r2SCAN molecular dynamics run on AlN (P63mc, #186), recoiling N atom, wurtzite structure, bonded to 4 Al, 192-atom cell at 0 K, kicked along [0.11 0.08 -0.19 -1], 10° from pointing at a bonded neighbour, on a line that passes 0.3 Å from the Al atom 1.9 Å ahead, one trajectory after a recoil of 51.4 eV finished: excess potential energy over the defect-free crystal at t = 25.98 fs = 30.72 eV, excess potential energy over the defect-free crystal at t = 38.71 fs = 30.68 eV, excess potential energy over the defect-free crystal at t = 60.47 fs = 36.16 eV, excess potential energy over the defect-free crystal at t = 87.43 fs = 28.60 eV, excess potential energy over the defect-free crystal at t = 129.59 fs = 26.07 eV, excess potential energy over the defect-free crystal at t = 196.27 fs = 24.36 eV
ωB97M(2)//PBE0-D3(BJ) run on the gas-phase reaction AsMe2(vinyl) → AsMe2 + vinyl (remark: not checked against measurements) finished: bond dissociation enthalpy at 298 K = 316.5 kJ mol⁻¹
r2SCAN+rVV10 run on a 6-atom Cu cluster on hydroxylated monoclinic HfO2(-111), with 2.3 terminal OH and 2.3 bridging OH per nm², lowest form found, unreacted with the surface (remark: this method missed its lab check) finished: energy gain per atom on clustering of isolated adatoms (positive if clustering is favourable) = 1.29 eV, dissociation energy for loss of one atom as an isolated adatom = 1.41 eV, energy per atom relative to the bulk metal = 1.43 eV, cohesive energy per atom of the adsorbed cluster, including its bonding to the surface, vs. free atoms (positive = bound) = 2.71 eV, energy required to break up into separate 4- and 2-atom clusters on the surface = 0.22 eV, energy required to break up into separate 3- and 3-atom clusters on the surface = 1.37 eV
r2SCAN with half a core hole run on a-In–Ga–Zn–O with cation ratio In:Ga:Zn = 2:1:2, O atom (neighbours In at 2.08 Å (which has 5 O), Ga at 2.11 Å (5 O), In at 2.18 Å (5 O), In at 2.25 Å (6 O)), defect-free, quenched sample 3, 1 eV broadening, energy scale calibrated to ZnO's measured peak (remark: such values missed their lab check; a learned potential made the glass) finished: O K-edge absorption threshold (taken at a cross-section of 0.25 Mb) = 531.29 eV, O K-edge XAS centroid (528–548 eV) = 538.38 eV, photon energy of the 1st of 2 absorption maxima at the oxygen K edge = 532.7 eV, O K-edge XAS peak position (peak 2 of 2) = 540.0 eV